First-principles data

- ordered CdS0.625Te0.375 in Cm, no. 8, substitutional N impurity at the S site (N(S)) (site 5 of 5), 1 in every 10 substituted: DFT-r2SCAN lattice constant a 28.65 Å, lattice constant b 4.225 Å, lattice constant c 7.411 Å, mean distance from the doped site to its 4 nearest neighbours 2.191 Å, change in volume per atom -3.043 %
- ordered Ge1.5Si1.5N4 in P-6, no. 174, substitutional Pb impurity at the Ge site (Pb(Ge)), 1 in every 6 substituted: DFT-r2SCAN lattice constant a 7.938 Å, lattice constant c 3.030 Å, mean distance from the doped site to its 4 nearest neighbours 2.066 Å, change in volume per atom 3.646 %